Zinc at the magnesium position in Mg$_{3}$CdTe$_{4}$ [P$\bar{4}$3m, cubic] (an ordered alloy, with the pure elements as reservoirs) was studied in HSE06 hybrid DFT (remark: not checked against measurements), where its defect formation energy E^f for a mid-gap Fermi level equals 0.88 eV, its equilibrium charge state for a mid-gap Fermi level equals 0.00 e and its ΔE$_{f}$(q = 0) with the Fermi energy at the VBM equals 0.88 eV.
Te on As's site in luzonite Ga3AlAs4 [P-43m] (an ordered alloy, with the pure elements as reservoirs) was studied in r²SCAN with HSE06 band edges (remark: not checked against measurements), where its defect formation energy E^f for a mid-gap Fermi level equals 0.52 eV and its equilibrium charge state for a mid-gap Fermi level equals 1 e.
Ruthenium at the zinc position in Zn$_{4}$SeS$_{3}$ [P$\bar{4}$3m, cubic] (an ordered alloy, with the pure elements as reservoirs) was studied in r²SCAN with HSE06 band edges (remark: not checked against measurements), where its defect formation energy E^f for a mid-gap Fermi level equals 3.36 eV and its equilibrium charge state for a mid-gap Fermi level equals 0.00 e.
Boron at the tellurium position in BiSbTe$_{3}$ [P2/m, monoclinic] (an ordered alloy, on the 2n site with 1 Sb + 2 Bi neighbours at a mean 3.04 Å, with the pure elements as reservoirs) was studied in rev-vdW-DF2 with HSE06 band edges (remark: an unsure finite-size correction; not checked against measurements), where its defect formation energy E^f for a mid-gap Fermi level equals 3.50 eV and its equilibrium charge state for a mid-gap Fermi level equals -1 e.